Calculated properties

| Compound | Space group | System | Method | Remark | Result | expt. |
|---|---|---|---|---|---|---|
| Sn3Te4 | R-3m | - | Eliashberg theory (on r²SCAN's linear response, with PBEsol's spin-orbit correction) | - | ξ0 (clean limit, r2SCAN + any SOC correction) 94 nm; λep⟨(ħω)²⟩ in r²SCAN, including any correction for spin–orbit coupling 60 meV²; logarithmically averaged phonon energy ħω_log 6.5 meV | - |
| O3SZn4 | I-42m, no. 121 | - | an optimally tuned hybrid with spin-orbit coupling | - | calculated band gap Eg 3.2 eV | - |
| Tl2VF5 | P4/mmm | gap: own, wavelength: 193, thickness: 500 | r²SCAN with independent particles and r²SCAN's gap, where absorption reaches 1 per μm | 2.35 eV above the gap | optical absorption edge taken at α = 1 μm⁻¹ 3.53 eV | - |
| F6IrZn | R-3, no. 148 | - | DFT (r2SCAN) | - | calculated density 6.21 g/cm³; decomposition energy (negative if stable) -54 meV/atom; cohesive energy 3.75 eV per atom | - |
| mercury tungstate | C2/c, no. 15 | - | r²SCANh | - | calculated direct band gap 3.89 eV; calculated density 9.13 g/cm³; decomposition energy (negative if stable) -38 meV/atom | density = 9.212 g/cm³ (monoclinic) |
| KSc3Se4 | R-3m, no. 166 | spin-orbit: if heavy | isotropic Eliashberg theory in r²SCAN | - | Tc (isotropic Migdal–Eliashberg) 4.4 K | - |
| GdY3V4O16 | C222 | (011) surface | r²SCAN+U | - | surface energy σ 0.6 J/m2 | - |
| CdLi2MgP2 | I-42d, no. 122 | - | DFT (r2SCAN) | - | formation enthalpy -0.7 eV per atom | - |